Compound; Case; Functional; Closest gold–fluorine distance, charge state +1 [Å]; Closest gold–magnesium distance, charge state -1 [Å]
rutile MgF2; Au_i center; DFT-r2SCAN; 2.13; 2.47